DFT results

We ran r2SCAN meta-GGA on charge-compensated La-doped tetragonal HfO2 (P42/nmc) with La on 18.8% of cation sites and vacancies on 4.69% of O sites (stress-free, Hf26La6O61 SQS supercell, one configuration) (remark: the same calculation in r2SCAN+rVV10 missed its lab check; the polar phase is strongly distorted; the tetragonal cell is distorted, and is tetragonal only on average) and found that its total energy relative to the ferroelectric orthorhombic phase (Pca21) is -44.3 meV per formula unit. When the reaction Ru(EtCp)2 → C14H17Ru* + H* (by C-H scission; Ru(EtCp)2 = bis(ethylcyclopentadienyl)ruthenium) at a full inhibitor layer of aniline (bound by aniline → C6H6N* + ½ H2; 1.9 per nm²), less one molecule per cell, on bare Ru(0001) (1.57 nm² cell) is calculated with rev-vdW-DF2//r2SCAN+rVV10 (remark: not checked against measurements), the TS energy relative to separated reactants is -1.22 eV, the Ea from the adsorbed state is 0.40 eV, the transition-state energy difference between the inhibited and uninhibited surfaces (inhibited − uninhibited, each at its best site) is 0.61 eV and the adsorbed-product state energy with respect to the isolated reactants is -1.94 eV. We ran DD-r2SCAN on C on Ge's site next to interstitial F in diamond-cubic Ge (Fd-3m) (in its lowest form at each charge) and found that its algebraically smallest eigenvalue of Pij, the elastic dipole tensor, in the +1 charge state with EF at the valence-band edge (positive if the crystal expands) is -8.2 eV, its middle eigenvalue of the elastic dipole tensor, charge state +1, EF at the valence band maximum (positive for lattice expansion) is -7.8 eV and its maximum principal elastic dipole, charge +1, EF − E_VBM = 0 (positive for expansion) is 2.9 eV. When Mo self-diffusion along the Σ11 (113)[1-10] symmetric tilt grain boundary in bcc Mo is calculated with r2SCAN meta-GGA (remark: this method missed its lab check), the vacancy migration barrier along [1-10] (Mo vacancy) is 1.16 eV, the vacancy migration barrier along [33-2] (Mo vacancy) is 1.16 eV, the Mo SIA migration energy along [1-10] is 0.87 eV and the Mo SIA migration energy along [33-2] is 1.12 eV.